Calculated properties

Task: estimate the r²SCAN+rVV10 result for a full inhibitor layer of aniline (bound by aniline + OH* → C6H6N* + H2O) on amorphous MoO3 surface bearing 4.1 OH groups per square nanometer, a model of the native oxide on Mo metal (inhibitor coverage 2.7 nm⁻² (molecules), 1.46 nm² cell) (remark: one patch of a glass that a learned potential made; this layer may not form).
Answer: mean nitrogen-molybdenum bond length to the surface 2.06 Å, mean fragment charge (Bader) for the largest adsorbed piece of a molecule -0.24 e and change in the surface-normal dipole moment per cell compared with the uninhibited surface, positive if its positive end is on the vacuum side 1.10 e Å

Q: What does r²SCAN+rVV10 give for an inhibitor layer of butylamine (bound by BuNH2 → C4H10N* + ½ H2) on bare Mo(110) surface (inhibitor coverage 0.7 nm⁻² (molecules), 1.54 nm² cell)?
A: The mean nitrogen-molybdenum bond length to the surface is 2.18 Å, the mean fragment charge (Bader) for the largest adsorbed piece of a molecule is -0.56 e and the change in the surface-normal dipole moment per cell compared with the uninhibited surface, positive if its positive end is on the vacuum side is 0.48 e Å.